Simulation summary

a free-standing Hf0.5Zr0.5O2 slab (parent phase: tetragonal P42/nmc, orientation: (101), cation layers: 6) (indexed on a 3.6 × 3.6 × 5.2 Å cell, Hf and Zr in alternate planes, bare, doped with 2 Gd for Hf and 1 O vacancy per 45 Å² cell, dopants in the second cation layer) was studied in r2SCAN on r2SCAN+rVV10 geometries (remark: the same calculation in r2SCAN+rVV10 missed its lab check; the doped film is only metastable with the dopants in the middle), where its dopant segregation energy ΔE_seg from the slab centre (negative when favoured) equals -0.511 eV per Gd.
a free-standing ZrO2 slab (parent phase: tetragonal P42/nmc, orientation: (101), cation layers: 6) (indexed on a 3.6 × 3.6 × 5.2 Å cell, bare, doped with 2 Gd for Zr and 1 O vacancy per 45 Å² cell, dopants in the second cation layer) was studied in PBEsol on r2SCAN+rVV10 geometries (remark: the same calculation in r2SCAN+rVV10 missed its lab check; the doped film is only metastable with the dopants in the middle), where its dopant segregation energy ΔE_seg from the slab centre (negative when favoured) equals -0.398 eV per Gd.